Simulation summary

compound  system  theory  remark  electric quadrupole coupling constant C_Q of the O-17 nucleus [MHz]
amorphous InGaZnO4  O atom (bonded to 2 In and 1 Zn; 2.91 Å from the defect) at an O vacancy holding two H (charge +2; as one H on metal and a hydroxyl; the missing O was bonded to 1 Ga and 3 Zn; nearest metals Zn at 1.8 Å, Zn at 1.9 Å, Zn at 2.7 Å, Ga at 3.1 Å and In at 3.4 Å)  LAK on r²SCAN geometries  such values missed their lab check; a learned potential made the glass  5.47